Simulation summary

When O vacancy with added H near the amorphous SiO2/amorphous InGaZnO4 interface (model 2) (at a depth of 1.2 Å in amorphous InGaZnO4 from interface 1) is calculated with r²SCAN (remark: one site in one model; the defect moves or rebonds away from this site; a nearby site is lower; a lower structure may be missing; the passivant doesn't stay bonded at the defect; an unsure charge correction; its depth differs with its charge; not checked against measurements), the E_b(H) referenced to H interstitial 5.0 Å inside a-InGaZnO4, bound > 0, E_F = E_V of a-InGaZnO4 is 1.61 eV and the H dissociation energy to interstitial H 5.0 Å into a-InGaZnO4, E_F at the CBM of a-InGaZnO4 is 1.61 eV.